Calculated properties

r²SCAN with spin–orbit coupling predicts that Ba2CdS3 (Pnma) has a valence-band spin-splitting energy of 0.00 meV, a valence-band linear Rashba/Dresselhaus spin-splitting coefficient of 0.00 eV Å, a spin-splitting energy ΔE (CB) of 0.00 meV and a linear spin-splitting coefficient of the conduction band of 0.00 eV Å.

DFT (r2SCAN) gives Ag8Zn3Al2 (C2/m) a reflectance (λ = 450 nm) of 67 %, a reflectance (λ = 550 nm) of 68 %, a reflectance (λ = 633 nm) of 71 % and a reflectance (λ = 650 nm) of 72 %.

DFT (r2SCAN) gives Mg5IrPd4 (P4/mmm) a L* value of 82, an a* of 2, a b* (CIELAB color) of 5 and a C* of 5.

hybrid DFT (HSE06) gives Rb3MnCl6 (P21/c) a calculated energy band gap of 1.7 eV.

r²SCAN+rVV10 gives Y5Sc3Sb8 (R-3m) a shear modulus of 40.5 GPa, an elastic modulus of 101 GPa, a Poisson coefficient of 0.25, a mass density of 5.78 g/cm3, a modulus of hydrostatic compression of 67.5 GPa and an elastic anisotropy (universal index) of 1.1.

DFT (r2SCAN) predicts that BaGa4 (I4/mmm) has a Ba 5d PDOS at EF (states/eV/Ba atom) of 0.18, a Ga 4s PDOS at EF (states/eV/Ga atom) of 0.040 and a Ga 4p PDOS at EF (states/eV/Ga atom) of 0.21.

r²SCAN+rVV10 gives Ba2AgZnN (P21/m) a number of 5p electrons per barium atom in filled states of 6.0, a Ba 5p-band center vs. EF (occupied states) of -13.70 eV, a number of 4d electrons per silver atom in filled states of 9.9, an Ag 4d-band center vs. EF (occupied states) of -5.03 eV, a number of 3d electrons per zinc atom in filled states of 10 and a Zn 3d-band center vs. EF (occupied states) of -7.39 eV.

r²SCAN+rVV10 predicts that Zn3MnCr8Te16 (R3m) has a number of 5s electrons per tellurium atom in filled states of 1.8, a Te 5s-band center vs. EF (occupied states) of -11.64 eV, a number of 5p electrons per tellurium atom in filled states of 4.6 and a Te 5p-band center vs. EF (occupied states) of -3.18 eV.

DFT (r2SCAN) predicts that Y2IrSb (Amm2) has a ρλ along the worst axis of 209 ×10⁻¹⁶ Ω m².

DFT (r2SCAN) gives Sc2ZnSe (Cmcm) a free-carrier plasma energy without interband screening of 3.21 eV, a smallest principal value of unscreened ħω_p of 2.82 eV, a lowest plasmon excitation energy of 15.87 eV, a localized surface plasmon resonance quality factor −ε1/ε2 at 633 nm of 0.32, a solar energy absorption of an opaque layer of 47 % and a VLT (10 nm film) of 50 %.

r²SCAN+rVV10 gives PtGaTe4 (C2/m) a N(EF) with SOC of 0.34 per eV per atom.

DFT (r2SCAN) gives EuMgRh (P-62m) a ρλ along the worst axis of 27.1 ×10⁻¹⁶ Ω m² and a transport spin polarization of -38 %.